LN-type ZnTiO3, V_{O}; r2SCAN with HSE06 band edges; emission width at 300 K (hole capture at charge 0): 0.65 eV
Sr2Zn4AlSi3 [P-4m2], (112) surface, ending in ZnSi over Sr2Zn2AlSi; r2SCAN; outer atoms move out from slab middle (Zn): -0.36 Å; outer atoms move out from slab middle (Si): 0.15 Å
clinoenstatite (MgSiO3) [P21/c], interstitial Si, in the growth that favours it most; r2SCAN with HSE06 band edges (remark: further charges may be stable); formation energy with Fermi level at valence band top (charge +4): -8.00 eV; formation energy with Fermi level at valence band top (charge +3): -5.01 eV; formation energy with Fermi level at valence band top (charge +2): -2.17 eV; formation energy with Fermi level at valence band top (charge +1): 2.39 eV; formation energy with Fermi level at valence band top (charge 0): 6.89 eV
Y3Ag2Al3 [Cmcm], (100) surface, ending in Y3Ag2Al3 over Y3Ag2Al3; r2SCAN; tensile surface stress averaged over directions: 1.2 N/m
Bi3GaS6 [Cmc21], interstitial Bi, in the growth that favours it most; r2SCAN+rVV10 with HSE06 band edges; formation energy with Fermi level in mid gap: 0.92 eV
σ-Ta2Al [P42/mnm], (110) surface, ending in Al (out of TaAl2) over Ta6Al2; r2SCAN; work function: 4.36 eV
GaSeS (37.5% S) [#194], randomly substituted solid solution; HSE06; theoretical band gap: 2.10 eV
Rb2Pt(CN)4 [Imma], O on N's site, site 8i at 0.22 0.25 0.97; HSE06; transition level above valence band (+1/0): 2.65 eV; transition level below conduction band (+1/0): 0.84 eV
Fe2O(PO4) [#15]; r2SCAN+U; energy above hull: 2 meV/atom; density: 4.11 g/cm³; vs experimental value: Fe2O(PO4) (Pnma): density = 4.18 g/cm³ (single crystal, direct density measurement)
(100)-oriented YScAl4 surface [#216], terminated by a half layer of Sc over 2 Al; r2SCAN; surface energy: 1.47 J/m²
monoclinic HfO2, (O_{i}–Sn_{Hf}) defect complex; HSE06; net spin moment (charge +2): 0 μB; net spin moment (charge +1): 1 μB; net spin moment (charge 0): 0 μB; net spin moment (charge -2): 0 μB
ScNiGe [Pnma], neutral Ge vacancy, Ge-rich; r2SCAN; unrelaxed formation energy: 3.46 eV; change of net moment: 0.0 μB
CuAu-I ordered InGaAs2, (V_{In}–Si_{In}) defect complex, ordered alloy phase; HSE06; net spin moment (charge -1): 1 μB; net spin moment (charge -2): 0 μB
chalcopyrite-type ZnGeP2, V_{Ge}, growth conditions most conducive to defect formation; r2SCAN with HSE06 band edges (remark: further charges may be stable); formation energy with Fermi level at valence band top (charge +2): 1.42 eV; formation energy with Fermi level at valence band top (charge +1): 1.64 eV; formation energy with Fermi level at valence band top (charge 0): 1.98 eV; formation energy with Fermi level at valence band top (charge -1): 4.03 eV; formation energy with Fermi level at valence band top (charge -2): 5.32 eV; formation energy with Fermi level at valence band top (charge -3): 6.97 eV
LiCuVO4 [Imma], neutral V vacancy, V-rich; r2SCAN; unrelaxed formation energy: 15.85 eV; change of net moment: 1 μB
MgCdTe2 [R3m], (10-14) surface, ending in half a plane of MgCd over 2 Te, from the bulk band edges; r2SCAN+rVV10; ionization energy: 6.09 eV
B0.967Cr0.033As [F-43m], random alloy; r2SCAN; mixing energy: 42.5 meV/atom; interaction parameter: 2.640 eV per shared site; net spin moment: 0.05 μB/atom; density: 5.18 g/cm³; volume above Vegard's law: 0.1 %
YSc5N6 [#12], Pm_{Y}, growth conditions most conducive to defect formation; r2SCAN with HSE06 band edges; formation energy with Fermi level in mid gap: 0.69 eV
MgZnSe2 [#122]; r2SCAN+rVV10; formation energy: -1.13 eV per atom
Al2(SeO3)3 [P63/m], (10-11) surface, ending in half a plane of O over Se; r2SCAN; surface energy: 0.34 J/m²
Cu2HgSiSe4 [Pmn21], (010) surface, ending in 2 Se over 2 Cu, from the bulk band edges; r2SCAN; electron affinity: 4.66 eV
(210)-oriented PtSnTe surface [#198], terminated by Sn over Pt, from the bulk band edges; r2SCAN; ionization energy: 4.67 eV
(001)-oriented Gd2V2O7 surface [#5], terminated by O over V, from the bulk band edges; r2SCAN+U; ionization energy: 6.80 eV
zinc blende AlN, V_{N}; r2SCAN with HSE06 band edges; unpaired electrons (charge +3): 0.00; unpaired electrons (charge +2): 1; unpaired electrons (charge +1): 0.00; unpaired electrons (charge 0): 1